formula  space group  system  method  best-to-worst-axis S²σ ratio at 900 K from AMSET, at the hole concentration that maximises the best-axis S²σ  p-type zT_max at 900 K for an assumed κ_lat  hole deformation potential [eV]  electronic dielectric constant supplied to AMSET  AMSET input static dielectric constant ε_0  effective polar-optical-phonon (POP) energy [meV]
La3AlTe6  Cmc21  temperature: 900, carriers: holes, doping: 19  r²SCAN  1.3  0.23  2.0  7.8  13.9  20